Task: estimate the DFT (PBEsol) result for CaAl$_{2}$Te$_{4}$ (I422, No. 97).
Answer: C$_{13}$ 17.20 GPa, C$_{33}$ 85.94 GPa, C$_{44}$ 20.81 GPa and Poisson's ratio (Voigt–Reuss–Hill average) 0.274

Task: estimate the r2SCAN meta-GGA result for GaAl$_{4}$N$_{5}$ (R3m, No. 160) (at p = 2 GPa) (remark: without LO-TO splitting).
Answer: ω$_{max}$(Γ) 876 1/cm

Task: estimate the DFT (PBEsol) result for Au3Cu (P63/mmc).
Answer: resistivity ρ at 300 K 3.8 μΩ·cm
Experimentally, Au3Cu (disordered fcc (A1), Fm-3m) has a resistivity of 2.3 μΩ cm (298 K, phonon part only, residual resistivity subtracted).

Q: What does HSE06 hybrid DFT give for NiRu$_{3}$Cu$_{8}$ (P$\bar{3}$m1, No. 164) (at the lattice parameters of Co$_{3}$NiCu$_{8}$) (remark: without LO-TO splitting)?
A: The ω$_{max}$(Γ) is 256 1/cm.

Task: estimate the MACE-MPA-0+D3(BJ) (machine-learned potential) result for Cs$_{2}$BaCd$_{2}$O$_{4}$ (C2/m, No. 12) (remark: without LO-TO splitting).
Answer: ω$_{max}$(Γ) 444 1/cm

Task: estimate the DFT-LDA result for Mg2CdO3 (P-3m1) (at 6 GPa).
Answer: V/N 9.9 Å³/atom

Task: estimate the PET-OMAD-S (machine-learned potential) result for W$_{5}$MoAl$_{2}$ (P$\bar{4}$m2, No. 115).
Answer: C$_{44}$ 106.1 GPa, Poisson's ratio (Voigt–Reuss–Hill average) 0.274, speed of sound (longitudinal, polycrystalline) 5.346 km s⁻¹, v$_{t}$ (polycrystal) 2.985 km s⁻¹ and Debye temperature (elastic) 399.8 K

Task: estimate the M06-SX result for GaN.
Answer: calculated direct band gap 3.578 eV
Measurements on GaN (P63mc) find a band gap of 3.42 eV (wurtzite).